Computed values

r²SCAN gives a Zn atom (bonded to 4 O; 2.78 Å from the defect) at an O vacancy (charge 0; the missing O was bonded to 2 In and 2 Zn; nearest metals In at 1.4 Å, Zn at 1.8 Å, In at 2.4 Å, Zn at 2.8 Å and In at 3.8 Å) in amorphous InGaZnO4 (remark: not checked against measurements; a learned potential made the glass; with the core hole its sign may differ) a Zn 1s binding energy shift without final-state effects, relative to the Zn average in the defect-free film of 0.45 eV and a defect-induced initial-state shift in the Zn 1s binding energy of the same atom of 0.73 eV.